Calculated properties

Ba2 Np1 O5 [C2/c], gap: HSE06, wavelength: 231, period: 93, width: 28, height: 140 by Meep, on r²SCAN with the gap of HSE06 → wire-grid extinction ratio at 231 nm 7.7 dB, wire-grid transmittance at 231 nm 76 %